DFT results

Task: estimate the r2SCAN+rVV10 result for the (100) surface of MnPtCu2 (I4/mmm) (3.7 Å film).
Answer: maximum site-projected spin moment 4.360 μB

Q: What does r2SCAN+rVV10 give for neutral interstitial tin (Sn(i)) in HfSn2SiO6 (No. 146) (periodic cell with 40 atoms)?
A: The maximum site-projected spin moment is 0.406 μB.